First-principles data

| formula | case | theory | result |
|---|---|---|---|
| intermediate in the aqueous cleavage of the Si-O bond of Si(OH)3-OCH3 (a cluster model of deposited SiO2) by F⁻ | 3 further explicit waters, etchant at 1 mol/L, associative path; at this point: adduct | ωB97M-V/SMD//B3LYP-D4 | WBI of the Si–O bond to the leaving group 0.55; intrinsic atomic orbital partial charge on the central silicon atom 1.90 e; net atomic charge of the leaving O from IAO population analysis -0.75 e; new-bond Si–F Wiberg index 0.46 |
| second transition state in the aqueous cleavage of the Si-O bond of Si(OH)3-OH by HF with acetic acid | 3 further explicit waters, etchant at 1 mol/L, its parts already together, associative path; at this point: H transfer | ωB97M-V/SMD//B3LYP-D4 | WBI of the Si–O bond to the leaving group 0.71; intrinsic atomic orbital partial charge on the central silicon atom 1.91 e; net atomic charge of the leaving O from IAO population analysis -0.90 e |
| second transition state in the aqueous cleavage of the Si-O bond of SiF3-OGe(OH)3 (a cluster model of SiGe's oxide) by water (helped by H3PO4) | 3 further explicit waters, etchant at 1 mol/L, associative path; at this point: Si-O forms | ωB97M-V/SMD//B3LYP-D4 | WBI of the Si–O bond to the leaving group 0.67; intrinsic atomic orbital partial charge on the central silicon atom 2.00 e; net atomic charge of the leaving O from IAO population analysis -0.97 e; Wiberg bond index (WBI) for the incipient Si–O bond 0.06 |
| the second transition state in the aqueous cleavage of the Si-O bond of Si((CH2)3NH2)(OH)2-OSiH3 (a cluster model of a low-k film or a silane's monolayer) by HF with H3O⁺ | 3 further explicit waters, etchant at 1 mol/L, its parts already together, associative path; at this point: H transfer | ωB97M-V/SMD//B3LYP-D4 | WBI of the Si–O bond to the leaving group 0.41; intrinsic atomic orbital partial charge on the central silicon atom 1.82 e; net atomic charge of the leaving O from IAO population analysis -0.93 e |